Calculated properties

tetragonal lithium actinium fluoride LiAcF4 (I41/a, tetragonal); r2SCAN+rVV10; crystallographic density Dx: 5.93 g cm⁻³; decomposition energy (negative if stable): 89 meV per atom; atomisation energy per atom: 5.56 eV atom⁻¹
YSc4N5 (I4/mmm); DFT (r2SCAN); crystallographic density Dx: 4.65 g cm⁻³; decomposition energy (negative if stable): 55 meV per atom; atomisation energy per atom: 6.50 eV atom⁻¹
trigonal sodium manganese fluoride Na2MnF6 (P-31m, trigonal); r2SCAN+U+rVV10; crystallographic density Dx: 3.29 g cm⁻³; decomposition energy (negative if stable): 19 meV per atom
monoclinic scandium molybdenum chloride ScMoCl6 (P2/m, monoclinic); r2SCAN+rVV10; crystallographic density Dx: 3.04 g cm⁻³; decomposition energy (negative if stable): 2 meV per atom; atomisation energy per atom: 4.15 eV atom⁻¹
monoclinic intermetallic Na3Au5Ga7 (C2, monoclinic), without spin polarization; DFT (r2SCAN); crystallographic density Dx: 8.53 g cm⁻³; atomisation energy per atom: 2.97 eV atom⁻¹; Fermi-level density of states: 0.28 per eV per atom
h-BN (P63/mmc); r2SCAN+rVV10; crystallographic density Dx: 2.33 g cm⁻³; decomposition energy (negative if stable): -1250 meV per atom; atomisation energy per atom: 6.96 eV atom⁻¹; vs observed: density = 2.25 g/cm³ (graphite-like, crystal specific gravity), cohesive energy = 6.6 eV per atom (hexagonal)
MnCrO4 (P-1); r2SCAN+U; crystallographic density Dx: 5.04 g cm⁻³; decomposition energy (negative if stable): 17 meV per atom; Fermi-level density of states: 0.05 per eV per atom
monoclinic Sr2MnOF5 (C2/m, monoclinic); r2SCAN+U; crystallographic density Dx: 4.93 g cm⁻³
orthorhombic potassium gallium oxide KGaO2 (P212121, orthorhombic); DFT (PBEsol); crystallographic density Dx: 3.91 g cm⁻³; vs observed: KGaO2 (Pbca): density = 3.78 g/cm³
rhombohedral cesium lutetium selenide CsLuSe2 (R-3m, rhombohedral); DFT (r2SCAN); crystallographic density Dx: 6.19 g cm⁻³; decomposition energy (negative if stable): -55 meV per atom; atomisation energy per atom: 4.46 eV atom⁻¹
hexagonal cesium aluminum fluoride CsAlF4 (P-62m, hexagonal); DFT (r2SCAN); crystallographic density Dx: 4.07 g cm⁻³; decomposition energy (negative if stable): -15 meV per atom; atomisation energy per atom: 4.95 eV atom⁻¹
monoclinic ordered Cs0.5Li0.5Cl (C2/c, monoclinic); DFT (PBE); crystallographic density Dx: 2.78 g cm⁻³; decomposition energy (negative if stable): 0 meV per atom; atomisation energy per atom: 3.24 eV atom⁻¹